Simulation summary

Task: estimate the r2SCAN meta-GGA result for the nickel aluminum phosphide Ni12AlP3 (space group P4/mmm).
Answer: volume 10.5 Å³ per atom

Task: estimate the DFT-LDA result for the silver indium tin antimonide Ag2In2SnSb (space group R3m).
Answer: volume 23.8 Å³ per atom

Task: estimate the B1WC result for the barium magnesium copper arsenide Ba3Mg2Cu2As4 (space group P-3m1) (+2% uniaxial strain along [11-20], other dimensions held) (remark: doubtful: the step to a band edge, which was taken from another method's bands, may not hold here).
Answer: calculated band gap 1.04 eV

Task: estimate the ωB97X result for the barium calcium manganese oxide BaCaMnO4 (space group Fmm2).
Answer: largest spin moment on one atom 2.877 μB

Q: What does GGA-PBEsol give for the Pt-Au-Sn compound Pt9AuSn2 (space group P4/mmm) (remark: without LO-TO splitting)?
A: The highest zone-center phonon frequency is 183 cm⁻¹.

Q: What does SCAN+rVV10 give for Tl2NbO3F (space group I4mm) (-1.5% uniaxial strain along [100], other dimensions held) (remark: doubtful)?
A: The mean electron effective mass is 0.47 electron masses.

Q: What does r2SCAN meta-GGA give for the Ta-Pt-Ni compound TaPtNi2 (space group P4/mmm)?
A: The density of states within about 0.2 eV of the Fermi level is 1.156 states/eV per atom, the mean Fermi velocity is 2.049 10⁵ m/s, the shear modulus (Hill average) is 60.22 GPa, the Young's modulus (Hill average) is 167.4 GPa, the elastic constant C11 is 384.8 GPa and the elastic constant C12 is 181.3 GPa.

Q: What does HSE06 hybrid DFT give for Nb2Rh2InSb (space group I-42d)?
A: The calculated smallest direct gap is 0.859 eV, the shear modulus (Hill average) is 71.99 GPa, the Young's modulus (Hill average) is 189.9 GPa, the elastic constant C11 is 267.5 GPa, the elastic constant C12 is 128.0 GPa and the elastic constant C13 is 129.2 GPa.

Q: What does MACE-MPA-0 (machine-learned potential) give for the beryllium osmium germanide Be4OsGe (space group F-43m)?
A: The bulk modulus is 305 GPa.

Q: What does r2SCAN meta-GGA give for the Ti-Co-Cu-In compound Ti4Co2CuIn4 (space group P2/m)?
A: The mean distance from the Cu site to its 10 nearest neighbours is 2.908 Å.

Task: estimate the r²SCAN+D3(BJ) result for Hf2ReS3Se3 (space group Cm).
Answer: volume 21.7 Å³ per atom

Q: What does SevenNet-l3i5 (machine-learned potential) give for alpha-Ta2C (space group P-3m1) (+1.12% shear strain between [1-100] and [0001])?
A: The energy relative to the unstrained cell is 0.493 meV/atom and the shear stress is 0.998 GPa.

Q: What does evGW@r²SCAN give for the scandium indium oxide ScInO3 (space group Pmn2_1) (on the lattice of YScO3)?
A: The calculated smallest direct gap is 3.694 eV.

Q: What does r2SCAN meta-GGA give for CO2 (space group Cmce) (remark: doubtful: it includes the strain energy of another functional's geometry)?
A: The energy relative to the R-3c structure is -1.71 meV/atom.

Task: estimate the rVV10 result for Mn2CoGe (space group P4/mmm).
Answer: volume 12.2 Å³ per atom

Q: What does GGA-PBEsol give for the potassium thorium copper sulfide K2ThCu2S4 (space group C2/m)?
A: The formation energy is -1.26 eV per atom.

Task: estimate the MS1 result for NbAsO5 (space group P4/nmm) (remark: doubtful).
Answer: hole mass (harmonic mean over directions) 2.341 m_e

Task: estimate the MACE-MPA-0 (machine-learned potential) result for MgScBi (space group P4/nmm).
Answer: volume 25.1 Å³ per atom

Task: estimate the GFN1-xTB (tight binding) result for the niobium tungsten selenide NbWSe5 (space group P2_1/m).
Answer: density of states within about 0.4 eV of the Fermi level 0.445 states/eV per atom

Q: What does r2SCAN meta-GGA give for the potassium zirconium tantalum oxide K2ZrTaO6 (space group Fm-3m)?
A: The density of states within about 0.2 eV of the Fermi level is 0.519 states/eV per atom, the shear modulus (Hill average) is 97.89 GPa, the Young's modulus (Hill average) is 246.5 GPa, the elastic constant C11 is 370.6 GPa, the elastic constant C12 is 70.37 GPa and the elastic constant C44 is 73.04 GPa.

Task: estimate the v2-sregTM result for Pb3CdSeTe3 (space group Cm) (+1% biaxial strain in the (001) plane).
Answer: calculated band gap 0.82 eV

Q: What does OFR2 give for the Pt-Cu-Al compound PtCu3Al4 (space group Im-3m)?
A: The volume is 13.2 Å³ per atom.

Q: What does PET-OMat-S (machine-learned potential) give for Zr4VB3N2 (space group R-3m)?
A: The bulk modulus is 204 GPa.

Q: What does HSE06 hybrid DFT give for PbMn4Se2Te3 (space group I-4m2) (on the lattice of PbCd4Se2Te3)?
A: The net magnetic moment is 2.00 μB per atom.